First-principles data

Task: estimate the r2SCAN result for Ge3N4 in I-43d.
Answer: formation energy per atom -0.11 eV atom⁻¹
Experiment gives Ge3N4 (phase not stated) a formation enthalpy of -68.2 kJ/mol (298 K).

Task: estimate the r2SCAN result for ZrAgO3 in P-1.
Answer: formation energy per atom -2.25 eV atom⁻¹

Task: estimate the r2SCAN+rVV10 result for TaRuHfO7 in Immm.
Answer: formation energy per atom -2.48 eV atom⁻¹

Q: What does r2SCAN give for FePd6Sn in Fm-3m?
A: The formation energy per atom is -0.31 eV atom⁻¹.

Q: What does r2SCAN+U give for Ir2NiO5 in Pnnm?
A: The formation energy per atom is -0.95 eV atom⁻¹.

Task: estimate the r2SCAN result for VNbSrO6 in Pna21.
Answer: formation energy per atom -2.98 eV atom⁻¹

Q: What does r2SCAN+U+rVV10 give for Cu5Ca2O7 in P2/m?
A: The formation energy per atom is -1.48 eV atom⁻¹.

Task: estimate the r2SCAN result for Sc2Sr2O5 in Pbam.
Answer: formation energy per atom -3.45 eV atom⁻¹